| compound | space group | system | theory | remark | result | measured |
|---|---|---|---|---|---|---|
| MgIn7 | Fm-3m | - | DFT (r2SCAN) | - | computed electronic band gap 0.00 eV | - |
| orthorhombic Hf$_5$Cr | Cmmm | - | DFT (r2SCAN) | - | V/N 20.3 Å³/atom | - |
| hexagonal magnesium diboride | - | - | DFT-LDA | - | lowest zone-centre optic mode frequency (negative when imaginary) 357.9 cm^-1 | - |
| monoclinic Mn$_2$Fe$_3$Co$_2$Pt | C2/m | +2.4% uniaxial strain along [001] | PBEsol+DMFT | - | maximum long-time d-shell magnetic moment in the paramagnetic phase 3.382 μB; highest instantaneous on-site magnetic moment of the d electrons 3.580 μB | - |
| rhombohedral Sr$_2$AuO$_2$I | R$\bar{3}$m | - | DFT (r2SCAN) | - | mass per unit volume 5.886 g cm⁻³; average distance from each atom to its closest neighbor 2.399 angstrom; unit cell dimension a 4.135 angstrom; lattice constant c 30.36 angstrom; ⟨d$_{NN}$⟩ (Sr site, 3-fold coordination) 2.445 angstrom | - |
| hexagonal CaHgGe | P6$_3$mc | - | DFT-LDA | - | density of states N(E) averaged over approximately E$_F$ ± 0.2 eV 0.099 states/eV per atom; energy difference ΔE with respect to the P63/mmc phase -59.76 meV per atom | - |
| orthorhombic Ru$_3$Co$_2$Rh$_3$ | Pmm2 | at 7.5 GPa | PBEsol+DMFT | - | maximum long-time d-shell magnetic moment in the paramagnetic phase 0.523 μB; highest instantaneous on-site magnetic moment of the d electrons 1.586 μB; mass enhancement m*/m 1.463 | - |
| hexagonal iron germanide | - | - | MS2 | - | density of states N(E) averaged over approximately E$_F$ ± 0.2 eV 0.524 states/eV per atom; spin polarisation near the Fermi level -34.12 %; maximum site-projected spin moment 1.410 μB | ordered moment = 1.7 μB (hexagonal, for Fe, neutron diffraction) |
| Hf4Zr2FeAs2 | Amm2 | -1% uniaxial strain along [010] | DFT-LDA | - | computed electronic band gap 0.00 eV | - |
| tetragonal mercury sulfide | P4$_2$/mnm | - | AM05 | - | energy difference ΔE with respect to the R3m phase 26.59 meV per atom | - |
| Bi2S3 | R-3m | at 2 GPa | WC | - | density of states N(E) averaged over approximately E$_F$ ± 0.2 eV 0.208 states/eV per atom | - |
| tetragonal Ru$_3$Ni | I4/mmm | at 2 GPa | optB88-vdW | - | density of states N(E) averaged over approximately E$_F$ ± 0.2 eV 1.359 states/eV per atom; Fermi velocity averaged over the Fermi surface 3.382 10⁵ m/s | - |
| Hf2Zr2S5Se3 | Pm | +1.5% shear strain between [100] and [010] | r2SCANh | - | computed electronic band gap 1.27 eV | - |
| monoclinic SrPb$_4$O$_5$ | C2/m | - | MACE-MPA-0 (machine-learned potential) | without LO-TO splitting | ω$_{max}$(Γ) 424 cm^-1 | - |
| Ba3SrMn2O6 | C2 | - | DFT (r2SCAN) | - | E$_{form}$ -2.60 eV per atom | - |
| rhombohedral WCu$_2$Co | R$\bar{3}$m | - | DFT (PBEsol) | - | V/N 12.6 Å³/atom | - |
| cubic YGa$_3$ | Pm$\bar{3}$m | - | DFT-LDA | - | V/N 18.0 Å³/atom | - |
| Ti3Co13 | P-6m2 | at 8 GPa | DFT (r2SCAN) | doubtful | density of states N(E) averaged over approximately E$_F$ ± 0.4 eV 0.732 states/eV per atom; spin polarisation near the Fermi level -69.77 %; maximum site-projected spin moment 1.898 μB | - |
| tetragonal Fe$_6$SnSi | P4/mmm | +3.6% uniaxial strain along [110] | PBEsol+DMFT | - | maximum long-time d-shell magnetic moment in the paramagnetic phase 2.423 μB; highest instantaneous on-site magnetic moment of the d electrons 2.654 μB | - |
| orthorhombic TaCoTe$_5$ | Cmcm | - | r2SCAN+rVV10 | - | B$_0$ 42 GPa | - |
| monoclinic CoI$_3$ | C2/m | +0.8% uniaxial strain along [010] | SCAN0 | - | computed electronic band gap 2.58 eV | - |
| trigonal BaBi$_2$O$_6$ | P$\bar{3}$1m | at 7.5 GPa | HSE06@PBE | - | computed electronic band gap 2.94 eV | BaBi2O6 (PbSb2O6 type, P-31m) at ambient pressure: band gap = 1.93 eV |
| orthorhombic PtAu$_4$ | Immm | - | MS0 | - | density of states N(E) averaged over approximately E$_F$ ± 0.2 eV 0.390 states/eV per atom | - |
| cubic niobium-tin | - | - | DFT (PBEsol) | doubtful: the cells may differ in a second way, such as a distortion that only some of them made, so their differences needn't come from the stated change | density of states N(E) averaged over approximately E$_F$ ± 0.2 eV 1.464 states/eV per atom | - |